DFT results

Q: What does PBEsol give for the neutral Bᵢ defect in Al₄NiPt₃ (R3, rhombohedral) (in-plane biaxial strain of -0.5%, (0001) orientation (pseudocubic {111}), 32-atom simulation cell)?
A: The largest displacement magnitude among host-lattice atoms is 0.437 Å.

Task: estimate the r2SCAN result for the neutral Iᵢ defect in cesium iodate (R3m, rhombohedral) (supercell size: 35 atoms).
Answer: largest displacement magnitude among host-lattice atoms 2.007 Å

Q: What does r2SCAN give for the neutral Hᵢ defect in rh-indium sesquioxide (supercell size: 40 atoms)?
A: The largest displacement magnitude among host-lattice atoms is 0.289 Å.

Task: estimate the r2SCAN result for the neutral Hᵢ defect in PtTl₂ (I4/mcm, tetragonal) (supercell size: 24 atoms).
Answer: largest displacement magnitude among host-lattice atoms 0.284 Å